formula	symmetry	method	average volume per atom [A^3/atom]
Y4Au6SiGe	Fmm2	PET-OMat-S (machine-learned potential)	21.2